HfNb3B8 (P6/mmm) was studied in DFT (PBE) (remark: doubtful), where its excess enthalpy over a mechanical mixture of P6/mmm HfB2 and P6/mmm NbB2 equals 3.26 meV atom⁻¹.